Simulation summary

Formula	Symmetry	Case	Theory	Remark	Result
anatase TiO₂	I4₁/amd	V_{Ti}, net spin 2 μB at charge 0 and 1 μB at charge -1, in a metastable form at charge -1	r²SCAN	one charge is never the lowest (negative U); the host also self-traps holes; such energies were too low in their lab check	vertical emission energy for radiative hole capture at charge state -1 0.17 eV
A-La₂O₃	-	vanadium atom occupying a La lattice site, net spin 1 μB at charge +1 and 2 μB at charge 0	DD-r²SCAN	the host also self-traps holes; such values missed their lab check	vertical emission energy for radiative hole capture at charge state 0 1.81 eV; vertical optical transition energy for hole ionization at q = +1 4.74 eV
ordered Hf₀.₅Zr₀.₅O₂	Pc	V_{O}–Ga_{Hf} pair, on the O site with 2 Hf + 1 Zr neighbours at a mean 2.11 Å, net spin 0 μB at charge -1 and 1 μB at charge -2	DD-r²SCAN	the host also self-traps holes; such values missed their lab check	vertical emission energy for radiative hole capture at charge state -2 4.57 eV
corundum (Al₂O₃)	-	V_{O}–N_{O} pair, net spin 1 μB at charge 0 and 0 μB at charge -1	r²SCAN	such energies were too low in their lab check	vertical emission energy for radiative electron capture at charge state 0 1.67 eV; E_opt (vertical), electron photoionization to the conduction band from charge -1 4.82 eV; vertical emission energy for radiative hole capture at charge state -1 2.33 eV; vertical optical transition energy for hole ionization at q = 0 5.48 eV
monoclinic HfO2	P21/c	interstitial W, net spin 1 μB at charge +1 and 0 μB at charge 0	r²SCAN	the spin is unsure; such energies were too low in their lab check	vertical emission energy for radiative electron capture at charge state +1 0.18 eV; E_opt (vertical), electron photoionization to the conduction band from charge 0 1.80 eV
wurtzite GaN	P6₃mc	V_{Ga}–Al_{Ga} pair, net spin 2 μB at charge -1 and 1 μB at charge -2	r²SCAN	such energies were too low in their lab check	vertical emission energy for radiative electron capture at charge state -1 0.66 eV; E_opt (vertical), electron photoionization to the conduction band from charge -2 1.37 eV; vertical emission energy for radiative hole capture at charge state -2 0.99 eV; vertical optical transition energy for hole ionization at q = -1 1.71 eV
monoclinic ZrO₂	-	Y_{Zr}, net spin 1 μB at charge 0 and 0 μB at charge -1	HSE	the same atoms are lower as another defect; such energies were too low in their lab check	vertical emission energy for radiative electron capture at charge state 0 3.49 eV
4H-SiC	-	Ti_{Si}–Be_{Si} pair, on the hexagonal site of Si and the quasi-cubic site of Si, net spin 2 μB at charge 0 and 1 μB at charge -1	r²SCAN	the spin is unsure; such energies were too low in their lab check	vertical emission energy for radiative electron capture at charge state 0 2.05 eV; vertical optical transition energy for hole ionization at q = 0 0.56 eV
diamond cubic Si	Fd3̄m	Tc_{Si}, net spin 1 μB at charge 0 and 0 μB at charge -1	HSE	such energies were too low in their lab check	vertical emission energy for radiative electron capture at charge state 0 0.60 eV; E_opt (vertical), electron photoionization to the conduction band from charge -1 0.73 eV; vertical emission energy for radiative hole capture at charge state -1 0.41 eV; vertical optical transition energy for hole ionization at q = 0 0.54 eV
beta-Si₃N₄	P6₃/m	Hᵢ–C_{N} pair, on the N site with 3 Si neighbours at a mean 1.73 Å, net spin 0 μB at charge +2 and 1 μB at charge +1, in a metastable form at charge +1	HISS	one charge is never the lowest (negative U); the pair isn't bound at some charges; such values missed their lab check	vertical emission energy for radiative electron capture at charge state +2 2.14 eV; vertical optical transition energy for hole ionization at q = +2 4.49 eV
2H-AlN	-	V_{N}–V_{Al} pair, net spin 0 μB at charge +2 and 1 μB at charge +1	HISS	the spin is unsure; may be a broken-symmetry spin state; such values missed their lab check	vertical emission energy for radiative electron capture at charge state +2 4.01 eV; E_opt (vertical), electron photoionization to the conduction band from charge +1 5.79 eV; vertical emission energy for radiative hole capture at charge state +1 0.83 eV; vertical optical transition energy for hole ionization at q = +2 2.61 eV
beta-Ga₂O₃	C2/m	Mo_{Ga}, on the Ga site with 4 O neighbours at a mean 1.84 Å, net spin 0 μB at charge +3 and 1 μB at charge +2, in a metastable form at charge +2	HISS	such values missed their lab check	vertical emission energy for radiative electron capture at charge state +3 1.91 eV; E_opt (vertical), electron photoionization to the conduction band from charge +2 4.63 eV